Q: What does RPBE give for the (110) surface of Zn8Se7S (F-43m)?
A: The E_ads(H) from RPBE is 1.70 eV.

Q: What does RPBE give for the (10-10) surface of CaCu5-type LaCu5 (P6/mmm)?
A: The E_ads(H) from RPBE is -0.575 eV.